Computed values

PBEsol+D3 run on ordered Ag₃PTe₃.₅S₀.₅ [Pm, monoclinic] (remark: doubtful: it includes the strain energy of another functional's geometry) finished: energy of mixing from Ag3PS4 and Ag3PTe4 in the Pmn21 structure = 7.590 meV/atom